DFT results

formula & space group & theory & remark & energy of mixing from Rb2AcYTe4 and Rb2AcYS4 in the P2/m structure [meV/atom] \\
\hline
Rb₂AcYTe₂S₂ & P2/m & PBEsol+SOC & doubtful: it includes the strain energy of another functional's geometry & 39.18 \\
Rb2AcYTe3S & Pm & HSE06 & doubtful: it includes the strain energy of another functional's geometry & 40.15 \\